{"formula": "IrBaGeO6", "sg": "P312", "xc": "vdW-DF-C09", "density of states within about 0.2 eV of the Fermi energy [states/eV per atom]": 0.681, "degree of spin polarisation around EF [%]": 33.26, "maximum atom-resolved spin moment [μ_B]": 0.732}
{"formula": "rock-salt BiLu", "case": "ε_[001] = -1%, uniaxial", "xc": "LDA+SOC", "density of states within about 0.2 eV of the Fermi energy [states/eV per atom]": 0.188, "Fermi velocity averaged over the Fermi surface [10⁵ m/s]": 6.878}
{"formula": "La6In2GaGe", "sg": "F222", "xc": "r2SCAN+SOC", "density of states within about 0.2 eV of the Fermi energy [states/eV per atom]": 0.662}
{"formula": "CsCl-type FeCo", "case": "+4.5% biaxial strain in (110), no Poisson relaxation", "xc": "HSEsol", "density of states within about 0.2 eV of the Fermi energy [states/eV per atom]": 0.135, "degree of spin polarisation around EF [%]": 79.44, "maximum atom-resolved spin moment [μ_B]": 3.350, "measured": "unstrained FeCo (Pm-3m): ordered moment = 2.8 μB (for Fe, ordered alloy, approximate, neutron diffraction and magnetization)"}